Task: estimate the DFT-r2SCAN result for tetragonal Ba2Ca2SbTe2Cl (I4/mmm) (remark: doubtful: the cell and its end members may not have kept one structure).
Answer: formation energy referenced to the I4/mmm phases of Ba4SbTe2Cl and Ca4SbTe2Cl 51.99 meV per atom

Task: estimate the DFT (LDA) result for BaCa3SbTe2Cl (Immm) (remark: doubtful: it includes the strain energy of another functional's geometry).
Answer: formation energy referenced to the I4/mmm phases of Ba4SbTe2Cl and Ca4SbTe2Cl 35.53 meV per atom